Simulation summary

At the r2SCAN+rVV10//rev-vdW-DF2 level, 1,3-cyclohexadiene on Mo(110) at a precoverage of 2.9×10¹⁴ (CH3)3CN cm⁻² (1.75 nm² cell, chd: 1,3-cyclohexadiene) (remark: the same calculation in rev-vdW-DF2 missed its lab check on clean surfaces; the clean surface's cell may differ in width) shows an adsorption energy difference from the bare surface (positive if weaker) of 1.25 eV.
According to r2SCAN+rVV10//rev-vdW-DF2, NH2NH/Rh(211) with 1.7 EtCp nm⁻² preadsorbed (1.78 nm² cell) (remark: the same calculation in rev-vdW-DF2 missed its lab check on clean surfaces; the clean surface was searched harder than the layer; the slab's lower magnetic state isn't used; the clean surface's cell may differ in width) has an adsorption energy difference from the bare surface (positive if weaker) of 0.31 eV.
According to RPBE//rev-vdW-DF2, CH3 adsorbed on the (111) face of iridium with an existing adlayer of 1.9 acac/nm² (1.61 nm² cell, acac: acetylacetonate) (remark: the same calculation in rev-vdW-DF2 missed its lab check on clean surfaces; the clean surface's cell may differ in width) has an adsorption energy difference from the bare surface (positive if weaker) of -0.04 eV.
At the rev-vdW-DF2 level, CoCp(CO)2 adsorbed on Si-terminated CoSi2(111) precovered with 3.4 (Cp) per nm² (1.49 nm² cell) (remark: this method missed its lab check on clean surfaces; the search may have missed a lower arrangement of the layer; it binds differently on the clean surface) shows an adsorption energy difference from the bare surface (positive if weaker) of 0.68 eV.